When monoclinic GdLaNa2Te4 (P2/m) is calculated with r²SCAN+rVV10, the calculated Eg (direct) is 1.68 eV.